Computed values

Crystal	Case	Functional	Remark	Result
one F atom filling a single Mo vacancy 1.1 Å beneath the Si-terminated (112) facet of tetragonal-phase MoSi2	F relaxes off the site	r²SCAN+rVV10 on rescaled rev-vdW-DF2 geometries	the same calculation in rev-vdW-DF2 missed its lab check on pure metals; metastable, as the impurity lies over 1 eV lower away from the site	formation energy of substitutional F on the Mo site relative to HF(g) − 1/2 H2(g) and Mo(s) 2.82 eV; seg. energy (ref. like site at depth 5.0 Å, negative favors this site) -1.69 eV
non-crystalline In–Ga–Zn oxide with [In]:[Ga]:[Zn] = 1:1:4	Zn atom (bonded to 4 O; 3.87 Å from the defect) (the higher in coupling of 2 such) at an O vacancy holding two H (charge 0; as two H on metals; the missing O was bonded to 1 Ga and 2 Zn; nearest metals Zn at 1.8 Å, Zn at 1.9 Å, Ga at 2.4 Å, Zn at 3.3 Å and Ga at 3.3 Å)	DFT-r2SCAN	such values missed their lab check; a learned potential made the glass	QCC C_Q for Zn-67 22.5 MHz; ηQ 0.30
gas-phase dissociative ionization e⁻ + Zn(allyl)2 → Zn(allyl)⁺ + allyl + 2 e⁻	-	ωB97M-V//ωB97X-D3(BJ)	not checked against measurements	thermochemical onset at 0 K 9.36 eV
SiH3CH3 adsorbate on IrSi(011) with Si termination, indexed with axes b < a < c	-	rev-vdW-DF2	-	change in zero-point energy upon adsorption 0.01 eV; net adsorbate charge (Bader partitioning of the electron density) 0.02 e; work function change upon adsorption at one adsorbate per 1.57 nm² -0.40 eV; highest harmonic wavenumber of the adsorbate 3015 cm^-1
Cu2O(100) surface bearing 5.6 bridging OH groups per nm², representing the native oxide of copper	MoF6 adsorbed, 1.43 nm² cell, gas at 10 Pa	transition-state theory on rev-vdW-DF2//r²SCAN+rVV10	not checked against measurements; a structure isn't fully relaxed; an electron probably moves on adsorption; the adsorbed molecule is an ion	log10 of the equilibrium fractional coverage of the molecular (non-dissociated) precursor state at 250 °C, ignoring its reactions -0.8
gas-phase dissociative electron attachment e⁻ + SnH2(NMe2)2 → SnH(NMe2)2 + H⁻	-	r²SCAN-D4//ωB97X-D3(BJ)	not checked against measurements	thermochemical onset at 0 K 2.01 eV
dehydrated amorphous SiO2 with 1.4 free OH groups per nm² and strained, exposed Si atoms	reaction O-H* + AsH3 → O-AsH2* + H2, 1.45 nm² cell, gas at 10 Pa	transition-state theory on optB88-vdW//r²SCAN+rVV10	r2SCAN+rVV10 missed its lab check on sticking probabilities; one patch of a glass that a learned potential made; the slab has a lower form; with estimated vibrations	base-10 logarithm of the unimolecular rate constant from the adsorbed state in s⁻¹ at 250 °C -9.0
gaseous PtF2	name: platinum difluoride	binary-encounter-Bethe (BEB) theory on Hartree-Fock orbitals with an ωB97M-V threshold	not checked against measurements; Hartree-Fock's electronic state may differ from DFT's	σ_ion (total, electron impact, 100 eV) 6.41 Å²; σ_ion (total, electron impact, 200 eV) 5.80 Å²; σ_ion (total, electron impact, 500 eV) 3.80 Å²; σ_ion (total, electron impact, 1000 eV) 2.41 Å²
polar orthorhombic (Pca21) HfO2 with Mg on 6.25% of the cation sites and compensating vacancies on 3.12% of the O sites	stress-free, one quasi-random Hf30Mg2O62 cell	DFT (LDA)	not checked against measurements	Hill-averaged bulk modulus 225 GPa; Hill-averaged shear modulus 104 GPa
low-density a-InGaZnO4 (ρ = 5.53 g/cm³)	O atom (neighbours Zn at 1.91 Å (which has 4 O), Ga at 1.94 Å (5 O), In at 2.06 Å (5 O)), defect-free, quenched sample 1, 1 eV broadening, energy scale calibrated to ZnO's measured peak	r²SCAN with a full core hole	not checked against measurements; a learned potential made the glass	peak absorption cross section at the oxygen K edge (1st peak out of 4) 0.89 Mb; O K-edge XANES peak height (absolute cross section, 2nd of 4 peaks) 0.96 Mb; peak absorption cross section σ_peak at the oxygen K edge (3rd peak out of 4) 0.58 Mb; σ_peak (O K-edge, peak 4 of 4) 0.43 Mb
Co substituting for Ru at the metastable form of the coincidence interface of RuAl(110) with O-terminated α-quartz SiO2(0001)	substituting on the most open Ru site, one solute atom per 1.26 nm², matched at 10:6 surface cells, rotated by 0°, SiO2 strained by 1.1% and -1%	DFT-r2SCAN	not checked against measurements; an idealized interface, with no sites tried inside the SiO2; the partner has distorted; the clean interface may be only metastable; the host has moments that may be an artifact; the interface was relaxed in a higher electronic state	segregation energy relative to a substitutional site in bulk RuAl (negative = favorable segregation) -1.18 eV
non-crystalline In–Ga–Zn oxide with [In]:[Ga]:[Zn] = 4:2:3	O atom (neighbours Zn at 1.88 Å (which has 4 O), Zn at 1.90 Å (4 O), Zn at 1.95 Å (4 O); 2.34 Å from the defect) at interstitial H (charge -1; as H on metal; nearest metals Ga at 1.6 Å, Zn at 2.0 Å, In at 2.7 Å, Zn at 3.0 Å and Zn at 3.3 Å)	DFT-r2SCAN	not checked against measurements; a learned potential made the glass; usually not the lowest form at this charge; without the cell's charged background, about 0.2 eV higher per unit of positive charge; with the core hole its sign may differ	O 1s XPS binding energy shift (initial-state approximation) referenced to the mean of all O sites in the defect-free film -0.08 eV; change in the atom's initial-state O 1s binding energy on introducing the defect -1.49 eV
XeF2 adsorbed on the amorphous Al2O3 surface carrying 7.2 OH per square nanometre	coverage 0.90 per nm², intact	r²SCAN+rVV10	one small patch, and a learned potential made the glass; the surface is metastable, as it has a lower form; at best metastable, as a reacted form is lower in r2SCAN+rVV10	distortion energy of the surface on adsorption 0.43 eV; molecular deformation energy on adsorption 0.16 eV; adsorbate-slab interaction energy, excluding deformation energies -1.51 eV; non-local van der Waals contribution to the adsorption energy -0.26 eV; change in zero-point energy upon adsorption 0.03 eV; highest harmonic vibrational frequency of the adsorbate 560 cm^-1
reaction NiCp2* → Ni(cyclo[CCHCHCHCH])(Cp)* + H* on Si-terminated NiSi2(111)	-	rev-vdW-DF2	this method missed its lab check	energy barrier for the surface reaction from the adsorbed initial state 1.10 eV; apparent activation energy relative to the gas-phase reactant -0.13 eV
aqueous cleavage of the Si-O bond of SiF3-OPO(OH)2 (a cluster model of phosphosilicate glass) by water (helped by H3PO4)	3 further explicit waters, etchant at 1 mol/L, associative path	r²SCAN-D4/SMD//B3LYP-D4	this method missed its lab check	ΔG of the reactant complex vs. separated reactants (25 °C) -13.8 kJ/mol; free energy of the Si–O bond-forming transition state TS1 relative to the isolated reactants at 25 °C -9.8 kJ/mol; Gibbs free energy of the first intermediate (adduct) relative to the separated reactants at 25 °C -25.1 kJ/mol; Gibbs free energy change from the isolated reactants to the second transition state (hydrogen transfer) at 25 °C -17.1 kJ/mol; Gibbs free energy of the second intermediate (adduct) relative to the separated reactants at 25 °C -41.1 kJ/mol; ΔG‡ for Si-O bond cleavage via TS3 measured from the separated reactants at 25 °C -19.5 kJ/mol
Mo(110) with a terrace F coverage of 8.0 nm⁻²	etch step *MoF3 + *F → MoF4(g) (the Mo is an adatom, and takes F from the terrace), 1.12 nm² cell	rev-vdW-DF2//r²SCAN+rVV10	not checked against measurements	reaction energy to the adsorbed products, before desorption -0.27 eV